Computed values

PBEsol predicts that Hf2Pd (I4/mmm) has a formation energy of -0.52 eV per atom.

r²SCAN gives ordered Cd0.6Zn0.4S (R3m) (remark: doubtful) a lattice thermal conductivity along the c axis at 300 K of 5.124 W/(m K).

DD-r²SCANH predicts that Br6CdCsSc (P312) has a calculated band gap of 6.00 eV.

PBEsol predicts that CHfInTi2 (P4/mmm) has a volume of 15.9 Å³ per atom.

PET-MAD-S 1.6 (machine-learned potential) predicts that BaMgPt2Al (I-4m2) has an elastic constant C44 of 36.23 GPa, a Poisson's ratio (Hill average) of 0.319, a longitudinal speed of sound in a polycrystal of 3.589 km/s, a transverse speed of sound in a polycrystal of 1.849 km/s and an elastic Debye temperature of 220.7 K.

PET-OMat-S (machine-learned potential) predicts that MoSnTi2 (P4/mmm) has a lowest optical phonon at the zone centre (negative if imaginary) of 133.5 cm⁻¹.

PBEsol predicts that Al7Cu (Fm-3m) (keeping the AgAl7 lattice) has a resistivity at 300 K of 8.3 μΩ cm.

N12 predicts that AgAl5Ga (P4/mmm) (remark: doubtful) has a density of states within about 0.2 eV of the Fermi level of 0.390 states/eV per atom.

PBEsol predicts that SrCu2SiS4 (I-42m) has a long-wavelength refractive index (mean over directions) of 2.725.

rVV10 predicts that BCl (P42/nmc) (P = 1.5 GPa) has a lowest optical phonon at the zone centre (negative if imaginary) of 24.99 cm⁻¹.

HSE06 predicts that AlCoSi (P21/m) (P = 3 GPa) has a density of states within about 0.2 eV of the Fermi level of 0.352 states/eV per atom.

PET-OMat-S (machine-learned potential) gives Mo2Cr3Fe (R-3m) (+1.5% uniaxial strain along [11-20]) (remark: without LO-TO splitting) a highest zone-center phonon frequency of 370 cm⁻¹.